- orthorhombic BaSr2O3 [No. 71]: DFT-r2SCAN (remark: doubtful) reciprocal of the direction-averaged inverse hole effective mass 1.400 m_0
- TiPt2S2Se4 [P3m1], -1.5% biaxial strain in the (0001) plane, other dimensions held: GFN1-xTB (tight binding) (remark: doubtful: it relaxed to a cell whose proportions differ from the given one's by over 8%) average DOS within approximately ±0.2 eV of the Fermi level 1.157 states/eV per atom, strain energy 4.490 meV per atom, average in-plane stress (σxx + σyy)/2 (tensile > 0) -2.559 GPa
- trigonal KLi5Bi2 [No. 156]: SG4 GH 12.13 GPa, E_Hill 29.69 GPa, elastic constant C11 51.09 GPa, elastic constant C12 12.03 GPa, elastic constant C13 4.68 GPa, elastic constant C33 26.69 GPa
- trigonal HfWC [No. 157]: DFT-PBEsol calculated band gap 0.0 eV